[ωB97M-V//r²SCAN+rVV10] (110) NiF2 surface, reaction Ni(TMEDA)* + 2 F* → Ni vacancy + NiF2(TMEDA)(g) (TMEDA = tetramethylethylenediamine) at a top Ni atom (originally bonded to 5 F), 1.20 nm² surface cell (remark: not checked against measurements; another spin state is close in energy): desorption energy of the etching product = 6.40 eV
[HSE06] rutile TiO2 (space group P42/mnm), F dopant on an O site paired with a F dopant on an O site (F_O–F_O), charge 0, spin 1, about C2 symmetry, nucleus: Ti with 6 O at 1.87 to 2.03 Å, 2.87 Å from the atom with the most spin, mean of 2 alike (remark: hardly checked against measurements for such a metal; much of the isotropic part may be the PAW potential's error; the orbital term is left out, and may be large): principal titanium-47 hyperfine parameter closest to zero = -0.33 MHz, principal titanium-47 hyperfine parameter of intermediate magnitude = 0.80 MHz, largest-magnitude principal value of the ⁴⁷Ti hyperfine tensor = 1.61 MHz, core-polarization contribution to the ⁴⁷Ti isotropic hyperfine coupling = 2.22 MHz
[ωB97M-V/SMD//B3LYP-D4] the aqueous oxidation of the Si-Si bond of SiF3-SiH3 (a cluster model of silicon) by H2O2 with F⁻, 3 further explicit waters, etchant at 1 mol/L, its parts already together, multistep oxidation (remark: this method missed its lab check; the change with temperature is unreliable): effective activation Gibbs energy at 80 °C (maximum rise above the lowest preceding minimum, reactants included) = 64.9 kJ mol⁻¹, log₁₀(k_TST/s⁻¹) per bond (80 °C, [preassociated etchant] = 1 M) = 3.3
[RPBE on r²SCAN geometries] ZrSi2 (space group Cmcm), dissolved Li, rich limits set by the pure elements or spontaneous vacancies, ignoring other compounds (remark: the same calculation in r2SCAN missed its lab check): Q (V_Si mechanism, equilibrium, Zr-rich, from the most stable site) = 1.27 eV, Q (V_Si mechanism, equilibrium, Si-rich, from the most stable site) = 2.10 eV
[LAK on r²SCAN geometries] Pb-doped AlN (P63mc, 2.78% of Al sites substituted, 1.3×10²¹ cm⁻³), neutral dopants in a periodic supercell, undoped r2SCAN lattice parameters, without SOC (remark: not checked against measurements): mean energy of the majority-spin Pb p level in the conduction band (above the valence band edge) = 5.86 eV, bottom of the majority-spin Pb p level in the conduction band (above the valence band edge) = 5.64 eV, top of the majority-spin Pb p level in the conduction band (above the valence band edge) = 6.06 eV, filling of the majority-spin Pb p level in the conduction band = 0.0 %, share on Pb of the majority-spin Pb p level in the conduction band = 32 %
[RPBE//rev-vdW-DF2] loss of one H atom from adsorbed (CH3)3CNH2 to the Ir(111) surface, leaving CH3C(CH2)(CH3)NH2* and H*, at a PF3 precoverage of 2.9 per nm², surface cell area 1.03 nm² (remark: any barrier to entering the layer is left out): E_TS − E(gas-phase reactant) = 0.84 eV
[r2SCAN] a-In–Ga–Zn–O with cation ratio In:Ga:Zn = 2:3:1, Ga atom (bonded to 4 O at 1.84 to 1.87 Å) (the higher in coupling of 2 such), melt-quench model no. 5, without defects (remark: such values missed their lab check; a learned potential made the glass): C_Q(⁷¹Ga) = -4.7 MHz, η_Q = 0.87
[optB88-vdW on rev-vdW-DF2 geometries] bare w-ZnO(10-10), ordered monolayer of the phosphonic acid C10H6F17O3P (R-PO(OH)2 → RPO3H* + H*, R = 1H,1H,2H,2H-perfluorodecyl, H* on a surface anion), 1-molecule cell, 1.99 molecules/nm² (remark: this kind of calculation missed its lab check; such changes were mostly too negative): work function change upon coating (vacuum level shift, no band bending) = 0.47 eV
[r2SCAN] Si vacancy near the Al2O3/Si(001) interface, 0.4 Å into the Si from interface 2, the lower (001) face of Si against Al2O3, at a site bonded to 2 O + 2 Si (remark: one site in one model; includes a wider rearrangement of the stack; the carrier is trapped on other atoms nearby; its rebonding leaves an atom further out short of a bond; not converged with the cell's size; the same calculation in HSE06 missed its lab check): spacing of the (q/q−1) and (q+1/q) charge transition levels, U_eff = ε(q/q−1) − ε(q+1/q), at q = 0 = 0.66 eV
[harmonic transition-state theory on RPBE//rev-vdW-DF2] reaction H2* + O* → OH* + H* on Si-terminated Mo3Si(110) precovered with 14.8 O per nm², surface cell area 1.35 nm² (remark: the surface itself rearranges; the layer rearranges into a higher form than its reference, and a lower one may exist; the layer has a lower arrangement that the search missed; may be too fast, as any rise to the separated fragments isn't counted): 300 °C reverse rate constant per site at unit coverages, log10(k/s⁻¹) = -12.0
[r2SCAN] InP (space group F-43m), C substituting for In at the In core of a 90° Shockley partial, Burgers vector 1/6⟨112⟩, line along ⟨110⟩, glide plane (111), core structure: glide set, with the double-period reconstruction, one defect per 16.7 Å of line (remark: not checked against measurements; includes the potential of a charged line, which depends on the cell): charge transition level ε(+2/0) at the dislocation core, relative to the bulk VBM = 0.68 eV
[DD-r²SCAN] MgO (space group Fm-3m), C on O's site, net spin 2 μB at charge 0 and 1 μB at charge -1: acceptor level (0/1−) above E_v = 4.95 eV, acceptor level (0/1−) below E_c = 3.67 eV
[PBEsol] hydroxylated α-cristobalite SiO2(101) (single silanols, 4.9 OH/nm²), band of the Si-O stretch of O bonded to Si and Ta (mixed with the Ta-O stretch of O bonded to Si and Ta; one mode per cell) at the reacting site after the step Ta-O-H* + HfCl4 → Ta-O-HfCl3* + HCl (earlier: TaCl5 binds at O-H and loses Cl as HCl, then H2O replaces the grafted group's Cl with OH, releasing HCl (four times)), cell area 1.6 nm² (remark: not checked against measurements; the product may have lower forms): integrated IR absorption intensity per cell, polarised along the surface normal = 200 km/mol
[r2SCAN] alpha-NbO2 (space group I41/a), interstitial Li: Bader charge of the Li atom in charge state +1 = 0.88 e
[LDA] polar orthorhombic (Pca21) ZrO2 with Sc on 3.12% of the cation sites and H on 1.56% of the anion sites, relaxed lattice parameters and positions (zero stress), one Zr31ScO63H SQS, no configurational averaging: one third of the trace of the static dielectric tensor at fixed strain = 24.2, static dielectric constant along the long a axis at fixed strain = 21.0, low-frequency dielectric constant along [010], clamped cell = 26.2, polar-axis (c) static dielectric constant, strain-clamped = 25.6
[PBEsol ΔSCF on r²SCAN+rVV10 geometries] clean monoclinic HfO2(001) surface, C atom (in C4H10AlO; bonded to 3 H and C; one of 2 alike) of reacted AlMe2(OiPr) (split into C4H10AlO (on Hf and O) and CH3 (on Hf)), surface coverage 0.95 nm⁻² (remark: not checked against measurements; the surface is metastable, as it has a lower form; other products may be lower): C 1s ΔBE relative to C bound to 3 H and C in gas-phase DMAI = -0.03 eV